Within r2SCAN+rVV10, a-Sn20.7Ga8.7W4O66.6 (remark: a learned potential made the glass) is found to have a mass density (ρ) of 6.216 g/cm^3, a modulus of elasticity of 114.032 GPa, an average cation coordination of 5.527, an average bond length of 2.011 angstrom and an energy of formation of -1.851 eV atom⁻¹. Within r2SCAN+rVV10, a-Hf16.2Sc16.2Y4.4O63.2 (remark: a learned potential made the glass) is found to have a vibrational specific heat (harmonic, T = 100 K) of 0.149 J/(g K), a vibrational specific heat (harmonic, T = 150 K) of 0.232 J/(g K), a vibrational specific heat (harmonic, T = 200 K) of 0.298 J/(g K), a vibrational specific heat (harmonic, T = 250 K) of 0.345 J/(g K), a vibrational specific heat (harmonic, T = 300 K) of 0.380 J/(g K) and a vibrational specific heat (harmonic, T = 400 K) of 0.422 J/(g K). A H interstitial in a-La2Si2O7 (average over sites) was studied in HSE06 (remark: this method failed its lab check; a learned potential made the glass), where its effective electron–electron correlation energy U (charge state 0) equals -2.98 eV. Within r2SCAN, a-Ta17.7Si9.3Al4O68.9 (remark: a learned potential made the glass) is found to have a static dielectric constant of 9.594. Within r2SCAN, amorphous Ni48B29P23 (remark: a learned potential made the glass; this method failed its lab check) is found to have a combined electronic and vibrational thermal conductivity at 600 K of 7.87 W m⁻¹ K⁻¹. Ti7B3 metallic glass was studied in r2SCAN (remark: a learned potential made the glass), where its vibrational specific heat (harmonic, T = 500 K) equals 0.627 J/(g K) and its vibrational specific heat (harmonic, T = 600 K) equals 0.641 J/(g K). a-Si–Al–O–N (36 at.% Si, 2.7 at.% Al, 31.9 at.% O and 29.4 at.% N) was studied in r2SCAN+rVV10 (remark: a learned potential made the glass), where its vibrational specific heat (harmonic, T = 500 K) equals 0.965 J/(g K) and its vibrational specific heat (harmonic, T = 600 K) equals 1.03 J/(g K). a-In34.8Si4.3O60.9 was studied in r2SCAN+rVV10 (remark: a learned potential made the glass), where its Cahill–Pohl κ_min at 300 K equals 0.87 W m⁻¹ K⁻¹, its κ_min (Cahill-Pohl, high-T limit) equals 0.96 W m⁻¹ K⁻¹, its speed of sound (longitudinal) equals 4.83 km s⁻¹ and its transverse speed of sound equals 2.43 km s⁻¹.